{"formula": "Co2ZnSi", "sg": "Fm-3m", "case": "(110) surface, 7.9 Å film", "xc": "DFT-LDA", "remark": "doubtful: it includes the strain energy of another functional's geometry", "surface energy [J/m2]": 2.1}